When AlH3Cl adsorbed on Al/Ir-terminated IrAl(110) is calculated with rev-vdW-DF2 (remark: a bond is so stretched that an adsorbate may be little more than its pieces), the shortest Al–Ir bond length between adsorbate and surface is 2.56 Å, the shortest adsorbate-surface Al-Al bond length is 2.90 Å, the shortest Cl–Al bond length between adsorbate and surface is 2.53 Å, the shortest H–Ir bond length between adsorbate and surface is 1.64 Å, the r(Al–Cl) within the adsorbate is 2.25 Å and the d$_{max}$(Al-H) within the adsorbate is 2.02 Å. When AlCl2 adsorbed on Ir(111) is calculated with rev-vdW-DF2, the shortest Al–Ir bond length between adsorbate and surface is 2.49 Å, the shortest Cl–Ir bond length between adsorbate and surface is 2.49 Å and the d$_{max}$(Al-Cl) within the adsorbate is 2.27 Å.